Computed values

| Compound | Symmetry | Theory | net spin moment [Bohr magnetons per atom] |
|---|---|---|---|
| HfZrTaTiO8 | P2 | optPBE-vdW | 0.08 |
| Ti2Au3 | I4/mmm | r2SCAN-L | 0.34 |